Simulation summary

Compound  Space group  System  Theory  Remark  Result
C8H10P2  P21/c  at 2 GPa  r2SCAN+D3(BJ)  -  length of lattice vector a 6.199 Å; lattice parameter b 7.182 Å; c-axis length 9.046 Å; mass per unit volume 1.493 g/cm^3; average nearest-neighbor distance 1.174 Å; shortest bond length from H to its first coordination sphere 1.091 Å
RuAgF₆  P-31c  at 20 GPa  hybrid DFT (HSE06)  -  length of lattice vector a 4.808 Å; c-axis length 8.862 Å; mass per unit volume 6.044 g/cm^3; average nearest-neighbor distance 1.886 Å; shortest bond length from F to its first coordination sphere 1.832 Å; longest center-to-vertex distance in the F coordination polyhedron 1.832 Å
GaSeF  C2/m  -  r2SCAN+D3(BJ)  doubtful: two programs disagree under rev-vdW-DF2  length of lattice vector a 12.44 Å
NbMoAl6  P4/mmm  -  DFT (r2SCAN)  -  length of lattice vector a 3.809 Å; c-axis length 8.443 Å; mass per unit volume 4.754 g/cm^3; average nearest-neighbor distance 2.694 Å